DFT results

## GaN, doped with 10^15.2 cm⁻³ Mg, grown at 950 °C with anion share 1 and 10^0 bar of hydrogen, annealed at 850 °C
VASP (PBEsol with hybrid band edges) results
remark: hydrogen from H2 or its compound with the anion, whichever gives it the lower chemical potential
acceptor level: 0.529 eV